[r2SCAN+rVV10] rhombohedral Sb₈Se₃ (space group R3̄m): net magnetization = 0.00 μB per atom
[HSE06] wurtz-stannite Cu₂HgS₄Si: net magnetization = 0.00 μB per atom
[r²SCAN] LuGe (space group Cmcm): net magnetization = 0.00 μB per atom
[r²SCAN] Sc4TiN5 (space group C2/m): net magnetization = 0.00 μB per atom
[r²SCAN] rhombohedral O₆PbSr₄ (space group R3̄c): net magnetization = 0.00 μB per atom
[r2SCAN+rVV10] trigonal Cl₃Cr₃I₄Se (space group P3m1): net magnetization = 0.82 μB per atom
[r²SCAN] Na2BaTa2O7 (space group I4/mmm): net magnetization = 0.00 μB per atom
[r²SCAN] Y3CdN (space group Imma): net magnetization = 0.00 μB per atom
[r2SCAN+rVV10] Sr3SnCl8 (space group I4/mmm): net magnetization = 0.00 μB per atom
[HSE06] cubic AgAlCr₄S₈ (space group F4̄3m): net magnetization = 0.00 μB per atom
[r²SCAN] α-MgO₄S: net magnetization = 0.00 μB per atom
[r²SCAN] cubic Ba₃Nb₄O₁₂ (space group Im3̄m): net magnetization = 0.00 μB per atom
[r²SCAN] Al2AsP (space group P-4m2): net magnetization = 0.00 μB per atom
[r²SCAN] orthorhombic O₆U₂Y (space group Immm) (remark: the magnetic order is undecided): net magnetization = 0.33 μB per atom
[r2SCANh] tetragonal As₂Mn₂Sr (space group I4/mmm): net magnetization = 0.00 μB per atom
[r²SCAN] Hf3AlO (space group Cmcm): net magnetization = 0.00 μB per atom
[r²SCAN] tetragonal Al₄FeGe₂Y₂ (space group I4/mmm): net magnetization = 0.00 μB per atom
[r²SCAN] VW3 (space group Fm-3m): net magnetization = 0.00 μB per atom
[r2SCAN+rVV10] rhombohedral InSe₃Y (space group R3m): net magnetization = 0.00 μB per atom
[r²SCAN] trigonal In₂N₂TaTi₃ (space group P3m1): net magnetization = 0.00 μB per atom
[r²SCAN] TbWB4 (space group Pbam) (remark: 4f moments left out): net magnetization = 0.00 μB per atom
[r²SCAN] Co3In2Ge2 (space group Immm): net magnetization = 0.22 μB per atom
[r²SCAN] Ba3Bi2O6 (space group I4/mmm): net magnetization = 0.00 μB per atom
[r²SCAN] orthorhombic B₃NbV (space group Cmcm): net magnetization = 0.00 μB per atom